Simulation summary

[PBEsol+DMFT] Br7KMn2 in Cmmm (remark: not the ground state): computed band gap = 0.56 eV
[DFT (PBEsol)] Co4Pd3Pt2 in C2/m, on the lattice of Co4Pd3Ni2: net magnetic moment = 0.97 μB/atom
[PET-MAD-S 1.6 (machine-learned potential)] BaPbSeTe in R3m: shear modulus (Hill average) = 20.68 GPa, Young's modulus (Hill average) = 52.62 GPa, elastic constant C11 = 64.41 GPa, elastic constant C12 = 22.07 GPa, elastic constant C13 = 29.54 GPa, elastic constant C33 = 55.22 GPa
[DFT (PBEsol)] CGaLi in P63/mmc: elastic Debye temperature = 493.3 K